[r2SCAN+rVV10] dicobalt hexacarbonyl tert-butylacetylene adsorbed on bare TiN(100), non-dissociative adsorption, θ = 0.56 nm⁻² (remark: partly dissociated, with a bond stretched by over 18%): shortest bond from adsorbate Co to surface Ti = 2.93 angstrom, shortest bond from adsorbate O to surface Ti = 2.23 angstrom, largest adsorption-induced change in Co-Co bond length = 0.713 angstrom, largest Δr(Co–C) upon adsorption = 0.166 angstrom, largest adsorption-induced change in C-C bond length = -0.044 angstrom